ScSb3Se4Te2 (R3m) by PBE+D3(BJ) => lattice constant a 4.046 Å, lattice constant c 57.37 Å, density 6.010 g/cm³, mean distance to the nearest neighbour 2.850 Å, shortest distance from Sc to its first shell of neighbours 2.671 Å, longest distance from Sc to its first shell of neighbours 2.836 Å
SnSiO₄ (Pmmm) by DFT (PBEsol) => theoretical band gap 1.75 eV